At the RPBE//r²SCAN+rVV10 level, the reaction HI(g) → I(surface) + 1/2 H2(g) on Cu(110) surface carrying 1.4 adsorbed iodine atoms per nm², with no termination before adsorption (0.72 nm² supercell) (remark: r2SCAN+rVV10 missed its lab check) shows a mean reaction energy (from zero up to this coverage) of -1.34 eV.
At the DD-r²SCAN level, a carbon vacancy in 4H-carborundum (P63mc) (quasi-cubic C site, spin moment 0 μB in charge state 0 and 1 μB in charge state -1) (remark: a lower electronic state was found; one charge is never the lowest (negative U); such values missed their lab check) shows a relaxation energy (charge 0, from the geometry of charge -1) of 0.77 eV, a Huang Rhys factor (charge 0, from the geometry of charge -1) of 21, an effective phonon energy (charge 0, along the 0/-1 configuration coordinate) of 34 meV, a relaxation energy (charge -1, from the geometry of charge 0) of 0.57 eV, a Huang Rhys factor (charge -1, from the geometry of charge 0) of 18 and an effective phonon energy (charge -1, along the 0/-1 configuration coordinate) of 27 meV.
According to transition-state theory on optB88-vdW//r²SCAN+rVV10, the reaction BuNH2 → C4H10N* + H* (by N-H scission, opening one of the surface's Si-N bonds; BuNH2 = butylamine) on amorphous Si3N4 with 4.3×10¹⁴ cm⁻² NH2 and 4.3×10¹⁴ cm⁻² NH (1.16 nm² surface unit cell, gas-phase pressure of 10 Pa) (remark: r2SCAN+rVV10 missed its lab check on sticking probabilities; its edge-sharing tetrahedra may be unusually reactive; one patch of a glass that a learned potential made; the slab has a lower form; with estimated vibrations) has a log10 of the rate constant of the reaction from the adsorbed state in s⁻¹ (250 °C) of -1.3.
At the r²SCAN on r²SCAN+rVV10 geometries level, a Cl atom (bonded to 3 Ir of the surface) of reacted SiMe2Cl2 (split into C2H6ClSi (on Ir) and Cl (on Ir)) on pristine Ir(111) (0.98 nm⁻² coverage) (remark: other products may be lower) shows a Bader charge of Cl (ground state) of -0.37 e, a Bader charge of Cl (with the core hole, counting its charge) of 0.00 e and an adsorbate's gain of Bader electrons with the core hole (which overstates the charge transfer) of 0.67.
According to r²SCAN+rVV10, one Au atom on free-standing pristine monolayer 1T-TiS2 (remark: this method missed its lab check) has a binding energy (at its deepest site, against the free atom, positive if bound) of 1.85 eV, an energy relative to the free atom (at the transition state for passing through) of 0.18 eV, an energy relative to bulk Au (at its deepest site) of 1.96 eV and an energy relative to bulk Au (at the transition state for passing through) of 3.99 eV.
At the DD-PBE0 level, a defect of charge +2 consisting of holes self-trapped as a peroxide in a loosely packed amorphous InGaZnO4 network of density 5.53 g/cm³ (averaged over sites at the valence band maximum, Fermi level at the CBM, relative to the defect-free film) (remark: a learned potential made the glass; not checked against measurements, and a related check on crystals missed) shows a formation energy (charge +2) of 4.54 eV.
According to r²SCAN, O interstitial in 2:3:1 (In:Ga:Zn) amorphous In-Ga-Zn oxide (charge 0, as a peroxide ion, with O bonded to Ga at 2.11 Å, In at 2.20 Å, In at 2.54 Å, and O bonded to Ga at 2.16 Å, In at 2.17 Å, In at 2.48 Å) (remark: a learned potential made the glass) has a O-O bond length of 1.485 Å, a highest harmonic wavenumber of the defect's atoms, with the host held of 885 cm-1 and a mean Bader charge of that O of -0.72 e.
At the ωB97M-V/SMD//B3LYP-D4 with 12 explicit outer waters level, the aqueous equilibrium [In(H2O)6]³⁺ + CH2N5⁻ ⇌ [In(CH3N5)(OH)(H2O)4]²⁺ + H2O (ligand, in any protonation state: 5-aminotetrazolate) (remark: this method missed its lab check; the method's mean absolute error on like measurements is 1.8 log units) shows a log10 of the binding constant at 25 °C of 5.3 and a standard Gibbs energy of reaction at 25 °C of -30.2 kJ/mol.
At the transition-state theory on HSE06-D3(BJ)//r²SCAN+rVV10 level, the reaction C3H9OSi* + H2O → C3H10OSi + OH* at a full inhibitor layer of (dimethylamino)trimethylsilane (bound by SiMe3(NMe2) + H* → SiC3H9* + C2H7N; 2.5 per nm²) on a-HfO2 slab with 6.7 surface OH per nm² (1.19 nm² surface unit cell, gas-phase pressure of 10 Pa) (remark: r2SCAN+rVV10 missed its lab check on layers' densities and losses; one patch of a glass that a learned potential made) shows a log10 of the net rate per site in s⁻¹, ignoring competing reactions (150 °C) of -1.7, a log10 of the net rate per site in s⁻¹, ignoring competing reactions (250 °C) of -1.3, a log10 of the net rate per site in s⁻¹, ignoring competing reactions (350 °C) of -1.0 and a log10 of the net rate per site in s⁻¹, ignoring competing reactions (450 °C) of -0.8.
According to LAK on r²SCAN geometries, a Ga atom (bonded to 4 O; 2.89 Å from the defect) at an O vacancy (charge +2; the missing O was bonded to 1 In, 1 Ga and 2 Zn; nearest metals Zn at 2.3 Å, In at 2.7 Å, Zn at 2.7 Å, Ga at 2.9 Å and Ga at 3.3 Å) in amorphous In-Ga-Zn oxide (In:Ga:Zn = 3:1:2) (remark: such values missed their lab check; a learned potential made the glass) has a quadrupole coupling C_Q of ⁷¹Ga of 19.2 MHz.
According to transition-state theory on r²SCAN+rVV10, the etch step *NiCl + *Cl → NiCl2(g) (the Ni is an adatom, and takes Cl from the terrace) on NiAl(110) with 1.1 Cl per nm² on its terrace (0.92 nm² cell) (remark: not checked against measurements; the products lie above the transition state; the saddle may be that of another motion) has a log10 of the rate constant of crossing the barrier in s⁻¹ (25 °C) of 8.9, a log10 of the rate constant of crossing the barrier in s⁻¹ (250 °C) of 10.6 and a log10 of the rate constant of crossing the barrier in s⁻¹ (600 °C) of 11.5.
According to PBE0-D3(BJ)//ωB97X-D3(BJ), gaseous WCl2(NH2) (name: amidodichlorotungsten) (remark: not checked against measurements; a ground state's spin is unsure) has an adiabatic ionization energy of 7.65 eV, an adiabatic electron affinity of 0.88 eV and an anion vertical detachment energy of 0.91 eV.
At the r²SCAN+rVV10//rev-vdW-DF2 level, TaNBr4* dissociation to TaNBr3* + Br* over ε-TaN(10-11) with N termination (remark: the same calculation in rev-vdW-DF2 missed its lab check) shows an activation barrier from the adsorbed reactant of 0.17 eV.
According to r²SCAN+rVV10, the reaction SiH3Me → SiH2Me* + H* (SiH3Me = methylsilane) on bare Ge(100), with buckled dimers (p(2×2)) (1.28 nm² cell) has a Si-Ge distance at the transition state (a bond that the reaction forms) of 2.73 Å, a H-Ge distance at the transition state (a bond that the reaction forms) of 1.66 Å, a Si-H distance at the transition state (a bond that the reaction breaks) of 1.80 Å, a lower bound on the transition state's imaginary frequency of 256 cm-1 and a zero-point correction to the transition-state energy (relative to the separated reactants) of -0.04 eV.
At the LAK ΔSCF on r²SCAN geometries level, a Zn atom (neighbours O at 1.82, 1.89 and 1.97 Å; nearest metal Ga at 2.81 Å; 2.3 Å from the defect) at an O vacancy (charge +2; the missing O was bonded to 4 Zn; nearest metals Zn at 2.2 Å, Zn at 2.3 Å, Zn at 2.5 Å, Zn at 2.6 Å and Zn at 2.7 Å) in amorphous In-Ga-Zn oxide (In:Ga:Zn = 1:3:6) (remark: not checked against measurements; a learned potential made the glass; without the cell's charged background, about 0.2 eV higher per unit of positive charge) shows a core-level Zn 2p binding-energy shift (relative to its element's mean in the defect-free film) of 1.11 eV.
At the r²SCAN level, molybdenum monophosphide (P-6m2) (r2SCAN lattice parameters and atomic positions) shows a ballistic conductance per area (across the (0001) plane) of 0.739 ×10¹⁵ S/m², a ballistic conductance per area (across the (10-10) plane) of 0.594 ×10¹⁵ S/m², a ballistic conductance per area (across the (11-20) plane) of 0.601 ×10¹⁵ S/m² and a ballistic conductance per area (across the (10-11) plane) of 0.684 ×10¹⁵ S/m².
According to CCSD(T)//ωB97X-D3(BJ), the gas-phase dissociative ionization e⁻ + SiH3(NHtBu) → SiH2(NHtBu)⁺ + H + 2 e⁻ (remark: not checked against measurements) has a thermochemical threshold energy at 0 K of 10.01 eV.
According to r²SCAN, the Σ5 (310)[001] symmetric tilt GB in CsCl-type RuAl with Mg on Al sites (areal solute density 3.55 atoms/nm²) has a shortest Mg-Ru distance of 2.60 Å, a shortest Mg-Al distance of 2.63 Å, a shortest Mg-Mg distance of 2.98 Å, a Bader charge of the Mg solute of 1.57 e and an expansion normal to the boundary, relative to the clean one of 0.05 Å.
According to HSE, an antimony dopant on a zinc site in cubic zinc telluride (remark: spin-orbit coupling matters here, and is left out; a charge may not be stable) has a transition level above valence band (+2/+1) of 0.09 eV, a transition level below conduction band (+2/+1) of 2.23 eV, a transition level above valence band (-1/-2) of 2.24 eV and a transition level below conduction band (-1/-2) of 0.09 eV.
According to r²SCAN ΔSCF, a platinum dopant on an aluminum site in α-aluminium oxide (charge -3, atom: O with 3 Al at 1.78 to 1.88 Å, 1 Pt at 1.96 Å and 1 O at 2.23 Å, 2.0 Å from the defect) (remark: such values missed their lab check) has a core-level O 1s binding-energy shift (relative to the perfect crystal) of -1.68 eV, an initial-state part of the O 1s shift (relative to the perfect crystal) of -1.47 eV and a final-state (screening) part of the O 1s shift (relative to the perfect crystal) of -0.21 eV.
According to optB88-vdW//r²SCAN+rVV10, tetrakis(tert-butoxo)hafnium adsorbed on a full inhibitor layer of aniline (bound by aniline → C6H6N* + ½ H2; 1.9 per nm²), less one molecule per cell, on bare Ru(0001) (1.57 nm² cell) (remark: not checked against measurements) has a molecular adsorption energy (negative if bound) of -1.51 eV.
At the r²SCAN level, an O atom (bonded to 4 Zn; 3.15 Å from the defect) at an O vacancy (charge +2; the missing O was bonded to 1 Ga and 2 Zn; nearest metals Zn at 2.0 Å, Ga at 2.0 Å, Zn at 2.5 Å, Zn at 3.2 Å and Ga at 3.2 Å) in amorphous GaZnO_x (Ga/Zn = 1/5) (remark: not checked against measurements; a learned potential made the glass; without the cell's charged background, about 0.2 eV higher per unit of positive charge; with the core hole its sign may differ) shows an initial-state O 1s binding-energy shift (relative to its element's mean in the defect-free film) of 0.10 eV and an initial-state O 1s binding-energy shift (relative to the same atom without the defect) of 0.24 eV.
At the transition-state theory with Eckart tunneling on r²SCAN-D4//ωB97X-D3(BJ) level, the gas-phase reaction HfCp2Cl2 + C6H5OH → Hf(OC6H5)Cp2Cl + HCl (second reactant: a molecular model of a phenolic hydroxyl; surface modeled: an oxidised carbon mask, or a resist) (remark: not checked against measurements) shows a log10 of the rate constant in cm³ molecule⁻¹ s⁻¹ (100 °C, high-pressure limit) of -19.6, a log10 of the rate constant in cm³ molecule⁻¹ s⁻¹ (200 °C, high-pressure limit) of -19.0, a log10 of the rate constant in cm³ molecule⁻¹ s⁻¹ (300 °C, high-pressure limit) of -18.6 and a log10 of the rate constant in cm³ molecule⁻¹ s⁻¹ (400 °C, high-pressure limit) of -18.3.
According to r²SCAN, the (334)[1-10] symmetric tilt grain boundary in β-Sn (remark: this method missed its lab check; r2SCAN puts another bulk phase lower; a lower structure may exist; the boundary is a wide layer) has a grain boundary energy of 0.268 J/m² and an excess volume per area of 0.50 Å.
According to r²SCAN+rVV10, clean Si-Co-Si trilayer-terminated CoSi2(111) with adsorbed W(CO)6 (molecular adsorption, coverage 0.91 nm⁻²) (remark: partly dissociated, with a bond stretched by over 18%; at best metastable, as a reacted form is lower in r2SCAN+rVV10) has a deformation energy of the surface of 0.93 eV, a deformation energy of the adsorbate of 5.12 eV, an interaction energy of the deformed adsorbate and surface of -7.00 eV and a nonlocal dispersion term of the adsorption energy of -0.83 eV.
At the scalar-relativistic Hartree-Fock level, an isolated pair of neutral Sr and Pd atoms (lowest electronic state found, head-on collision, by centre-of-mass energy) (remark: not checked against measurements) shows a distance of closest approach (at 1000 eV) of 0.672 Å and a distance of closest approach (at 3000 eV) of 0.4751 Å.
At the r²SCAN level, an extra Ru atom in organosilicate glass (SiCOH) whose bridges are one-quarter CH2 (defect charge 0, ensemble average over cells) (remark: the glass is a bond-switching model) shows a Bader charge of Ru (at the transition state of migration) of 0.17 e, a net spin moment (at the transition state of migration) of 1.3 μB, a distance from Ru to its nearest atom (at the transition state of migration) of 1.97 Å and a strain energy of the glass (at the transition state of migration) of 1.21 eV.
At the r²SCAN level, Al on Si's site next to F on O's site in alpha-quartz SiO2 (P3221) (charge 0) (remark: such values missed their lab check) shows an initial-state Si 2p binding-energy shift from the perfect crystal (one atom 3.4 Å from the defect's centre) of -0.44 eV, an initial-state O 1s binding-energy shift from the perfect crystal (one atom 3.5 Å from the defect's centre) of 0.55 eV, an initial-state Si 2p binding-energy shift from the perfect crystal (one atom 3.5 Å from the defect's centre) of -0.47 eV, an initial-state O 1s binding-energy shift from the perfect crystal (mean over 2 atoms 3.8 Å from the defect's centre) of 0.06 eV and an initial-state O 1s binding-energy shift from the perfect crystal (one atom 4.3 Å from the defect's centre) of 0.02 eV.
At the HSE06 at r²SCAN's lattice level, a defect pair of a calcium dopant on a gallium site and a phosphorus dopant on a nitrogen site in wurtzite gallium(III) nitride (charge +1, C1 symmetry, local vibrational mode: the highest of 3, in a phonon gap) (remark: its lab check passed, but had no case like this) shows a harmonic wavenumber of 498 cm-1.
At the CCSD(T)//ωB97X-D3(BJ) level, the splitting of a free ClCN molecule into neutral CCl and N fragments (parent molecule: cyanogen chloride) (remark: not checked against measurements) shows a bond dissociation energy at 0 K of 7.78 eV.
According to B3LYP-D4/C-PCM, the first transition state in the aqueous cleavage of the Si-O bond of Si(OH)2-O in the ring Si(OH)2O(SiH2O) (a cluster model of strained SiO2) by H3PO4 (3 further explicit waters, etchant at 1 mol/L, associative path; at this point: Si-O forms) has a Si-O distance (bond to the leaving group) of 1.703 Å, a magnitude of the imaginary frequency of 87 cm-1, a Si-O distance (forming bond) of 2.360 Å and an angle between the forming bond and the bond to the leaving group of 82 degrees.
At the r²SCAN + Boltzmann transport with a constant relaxation time level, Rh6Ti2B (Fm-3m) (r2SCAN lattice parameters and atomic positions) (remark: this method missed its lab check on Hall coefficients for a constant mean free path) shows an ordinary weak-field Hall coefficient at 295 K (negative if electron-like) of 3.10 ×10⁻¹⁰ m³/C.